{"compound": "Ge(100)-2×1 with the dangling bond of every dimer atom saturated by one H", "system": "etch step (*Ge)2(*GeH)Ge(OCH3) + HCl(g) → (*Ge)2GeCl(OCH3) + *GeH2 (HCl breaking the Ge-Ge dimer bond), 1.28 nm² cell", "method": "rev-vdW-DF2//r2SCAN+rVV10", "remark": "r2SCAN+rVV10 missed its lab check on barriers; a proton is already shared or passed in the adsorbed state", "E_act (adsorbed reactants → TS) [eV]": 1.41}
{"compound": "α-cristobalite SiO2(101) surface with 4.9 single silanol groups per nm²", "system": "band of the Si-O stretch of OH bonded to Si (mixed with the bend of OH bonded to Si; motion of the slab's own bonds; the 3rd highest in wavenumber of 3 such; one mode per cell) at the reacting site after the step O-HfBr3* + H → O-HfBr2* + HBr (earlier: HfBr4 binds at O-H and loses Br as HBr), 1.6 nm² cell", "method": "DFT-PBEsol", "remark": "not checked against measurements; the product may have lower forms; less sure, as it couples to atoms that were held", "IR band intensity per simulation cell (electric field along the surface normal) [km/mol]": 22}
{"compound": "adsorbate-free Ti(0001) surface", "system": "ordered monolayer of the carboxylic acid C9H18O2 (R-COOH → RCOO* + ½ H2, R = octyl), 4.49 molecules per nm², 1 per cell", "method": "rev-vdW-DF2", "remark": "not checked against measurements; r2SCAN+rVV10's magnetism here may be an artefact", "surface work function prior to functionalisation [eV]": 4.58}
{"compound": "amorphous In-Ga-Zn oxide (In:Ga:Zn = 2:3:1)", "system": "Ga atom (bonded to 6 O; 2.51 Å from the defect) at interstitial H (charge +1; as a hydroxyl; nearest metals Ga at 2.4 Å, Ga at 2.5 Å, In at 2.7 Å, Ga at 2.9 Å and Ga at 3.0 Å)", "method": "DFT-r2SCAN", "remark": "not checked against measurements; a learned potential made the glass; without the cell's charged background, about 0.2 eV higher per unit of positive charge; with the core hole its sign may differ", "Ga 1s binding energy shift in the initial-state approximation, relative to the Ga mean in the pristine film [eV]": -0.05, "initial-state chemical shift of the Ga 1s XPS binding energy from the same atom's defect-free value [eV]": 0.28}